Aurivillius-phase La₂Bi₂Ti₃O₁₂ / HSE06 / formation energy: -2.82 eV/atom